DFT results

compound	space group	system	method	remark	result
B diffusion into the Ni/Si-terminated NiSi(010) surface	-	b < a < c, 1.7 × 10¹⁴ cm⁻² B, initial state the most stable surface site, final state the most stable site up to 2.15 Å deep	BEEF-vdW + harmonic transition-state theory on rescaled rev-vdW-DF2 geometries and vibrations	not checked against measurements	common logarithm of the first-order rate constant (s⁻¹) at 200 °C 0.6; common logarithm of the first-order rate constant (s⁻¹) at 300 °C 2.8; common logarithm of the first-order rate constant (s⁻¹) at 400 °C 4.3
adsorbed H$_2$O$_2$ on Si(111):Cl with every surface Si site bearing one Cl	-	molecular adsorbate, areal density 0.87 nm⁻²	r2SCAN+rVV10	at best metastable, as a reacted form is lower in r2SCAN+rVV10	Bader charge on the adsorbate (net, positive for electron loss) -0.02 e; ΔE$_{vac}$ on adsorption 0.19 eV
NH2NH adsorbed on Ir(111) precovered with 2.5 Me-amd per nm²	-	1.61 nm² cell, Me-amd: N,N'-dimethylacetamidinate	optB88-vdW//rev-vdW-DF2	the same calculation in rev-vdW-DF2 missed its lab check on clean surfaces; the clean surface's cell may differ in width	change in adsorption energy relative to the clean surface (positive = weaker binding) 0.53 eV
zinc-blende InP	F-43m	Si on In's site next to a vacancy of P, charge +1, spin 1/2, about Cs symmetry, nucleus: In with 4 P at 2.54 to 2.60 Å, 4.02 Å from the atom with the most spin	HSE06	the isotropic part lacks core polarization	A(¹¹⁵In) principal value (smallest in magnitude) 137 MHz; intermediate-magnitude principal value of the ¹¹⁵In hyperfine tensor 139 MHz; A(¹¹⁵In) principal value (largest in magnitude) 180 MHz
cubic potassium tantalate (KTaO$_3$)	Pm-3m	cubic perovskite, uniaxial tensile stress along [110], all other stress components zero	r2SCAN	run without spin, though a magnetic state lies lower at the highest stress; on a k-mesh that may miss the band edges; past the first instability in r2SCAN	theoretical band gap at 45% tensile strain 0.00 eV
O vacancy complexed with added hydrogen near the interface of a Si$_4$O$_5$N$_2$ film with its Si(001) substrate	-	Si side of interface 2, d = 0.6 Å	HSE06	one site in one model	total spin magnetization in charge state -1 0.00 μ_B; shortest bond distance from the H atom, to a neighbouring Si, charge state -1 1.494 Å; IAO charge on the hydrogen atom (q = -1) -0.18 e
ferroelectric orthorhombic HfO$_2$ (space group Pca21) with 6.25% of the anion sites occupied by S	-	Hf$_{32}$O$_{60}$S$_4$ cell at zero stress, most favorable ferroelectric switching path found without constraints in 32 formula units	HSE06 on r2SCAN+rVV10 geometries	-	theoretical electronic band gap (at the transition state) 4.12 eV
CH$_2$NHC on Co/Si-terminated CoSi$_2$(110)	-	-	rev-vdW-DF2	-	closest C(ads)–Si(surf) contact 1.85 Å; closest C(ads)–Co(surf) contact 1.86 Å; maximum C–N bond distance in the adsorbate 1.47 Å; N–H bond distance in the adsorbate 1.03 Å; C–H bond distance in the adsorbate 1.10 Å